Q: What does SevenNet-l3i5 (machine-learned potential) give for an ordered Sn<sub>0.2</sub>Ge<sub>0.8</sub>Te(010) slab in #8 (8.4 Å film)?
A: The specific surface energy is 0.25 J/m^2.

Q: What does PBE+D3(BJ) give for an ordered Ge<sub>0.5</sub>Si<sub>0.5</sub>O<sub>2</sub>(010) slab in #65 (12.3 Å film) (remark: doubtful: it includes the strain energy of another functional's geometry)?
A: The specific surface energy is 1.30 J/m^2.

Q: What does PBEsol give for a PtPdGeSi(100) slab in #31 (7.2 Å film)?
A: The specific surface energy is 1.54 J/m^2.

Task: estimate the PBE result for a B1 lanthanum arsenide(110) slab (11.0 Å film).
Answer: specific surface energy 1.11 J/m^2

Task: estimate the r2SCAN result for a zinc-blende indium antimonide(110) slab (9.4 Å film) (remark: doubtful: it includes the strain energy of another functional's geometry).
Answer: specific surface energy 0.44 J/m^2

Task: estimate the r2SCAN result for the (010) surface of MgZn3O4 in Cm (4.9 Å film) (remark: doubtful: it includes the strain energy of another functional's geometry).
Answer: specific surface energy 1.30 J/m^2

Task: estimate the PBEsol result for a Hf<sub>3</sub>Zr<sub>2</sub>TiN<sub>6</sub>(100) slab in #12 (14.2 Å film).
Answer: specific surface energy 2.94 J/m^2

Q: What does r2SCAN give for the (001) surface of Co4Cu in Immm (6.1 Å film) (remark: doubtful: it includes the strain energy of another functional's geometry)?
A: The specific surface energy is 2.64 J/m^2.

Task: estimate the r2SCAN result for the (010) surface of Pd2SiGe in Pmc21 (18.5 Å film).
Answer: specific surface energy 1.63 J/m^2

Task: estimate the r2SCAN result for a Sc<sub>2</sub>Ni<sub>2</sub>Sn(100) slab in #127 (10.5 Å film) (remark: doubtful: it includes the strain energy of another functional's geometry).
Answer: specific surface energy 1.53 J/m^2

Task: estimate the rev-vdW-DF2 result for the (0001) surface of beta-MoSi2 in P6222 (11.0 Å film) (remark: doubtful: it includes the strain energy of another functional's geometry).
Answer: specific surface energy 2.32 J/m^2

Task: estimate the LDA result for an ordered TiSi<sub>0.5</sub>Ge<sub>0.5</sub>(010) slab in #12 (7.3 Å film) (remark: doubtful: it includes the strain energy of another functional's geometry).
Answer: specific surface energy 2.08 J/m^2

Q: What does LDA give for a CsAg<sub>3</sub>S<sub>2</sub>(100) slab in #12 (21.9 Å film) (remark: doubtful: it includes the strain energy of another functional's geometry)?
A: The specific surface energy is 0.69 J/m^2.

Q: What does RPBE give for a TiCoCuAl(110) slab in #99 (7.9 Å film)?
A: The specific surface energy is 1.66 J/m^2.

Task: estimate the PET-MAD-S 1.6 (machine-learned potential) result for the (001) surface of NaH in Fm-3m (21.6 Å film).
Answer: specific surface energy 0.28 J/m^2

Task: estimate the PBEsol result for a Ge<sub>3</sub>C(11-20) slab in #186 (3.7 Å film) (remark: doubtful: it includes the strain energy of another functional's geometry).
Answer: specific surface energy 0.50 J/m^2

Q: What does PBEsol give for a (100) slab of CeRu2Si2 in I4/mmm, #139 (4.2 Å slab)?
A: The specific surface energy is 2.19 J/m^2.

Task: estimate the PBEsol result for a PdSeS(100) slab in #29 (11.4 Å film).
Answer: specific surface energy 0.79 J/m^2

Q: What does PBE give for an IrSbS(100) slab in #31 (5.8 Å film)?
A: The specific surface energy is 1.35 J/m^2.

Task: estimate the PET-OMat-S (machine-learned potential) result for the (010) surface of IrBi2 in P21/c (6.8 Å film).
Answer: specific surface energy 0.60 J/m^2

Task: estimate the AM05 result for a C11b tungsten disilicide(001) slab (7.8 Å film) (remark: doubtful: it includes the strain energy of another functional's geometry).
Answer: specific surface energy 2.78 J/m^2

Task: estimate the PW91 result for an ordered W<sub>0.6</sub>Mo<sub>0.4</sub>(010) slab in #69 (6.7 Å film) (remark: doubtful: it includes the strain energy of another functional's geometry).
Answer: specific surface energy 3.13 J/m^2

Task: estimate the LDA result for an yttrium phosphide(001) slab in #225 (11.2 Å film).
Answer: specific surface energy 0.94 J/m^2

Q: What does PBEsol give for a Nb<sub>2</sub>CSb MAX phase(11-20) slab (6.6 Å film)?
A: The specific surface energy is 2.09 J/m^2.